PBEsol+SOC gives omega-Zr an average DOS within approximately ±0.2 eV of the Fermi level of 1.029 states/eV per atom and a ⟨v_F⟩ of 3.176 10⁵ m/s.

PET-OMAD-S (machine-learned potential) predicts that Cu2Al2SeS3 in C2 (+2% uniaxial strain along [010]) (remark: without LO-TO splitting) has a highest Γ-point phonon frequency of 423 1/cm.

PBEsol predicts that Au6Sn2BiSb3 in Amm2 has a calculated bandgap energy of 0.00 eV.

PBEsol gives SrAg2Ga in R-3m (+0.8% uniaxial strain along [1-100]) a volume of 23.7 Å^3/atom.

PBEsol gives I1 La1 N2 Th1 in P2_1/m, monoclinic (remark: doubtful) an average electron effective mass of 0.46 m_0.

N12-SX gives Br1 Cl2 Y1 in P1, triclinic a calculated E_g (direct) of 5.712 eV.

SevenNet-l3i5 (machine-learned potential) predicts that K1 Lu1 O2 in R-3m, rhombohedral (remark: without LO-TO splitting) has a highest Γ-point phonon frequency of 496 1/cm.

r2SCAN predicts that Cl2 Cu3 I1 N1 in Pm, monoclinic has a magnetization M of 0.15 μB per atom.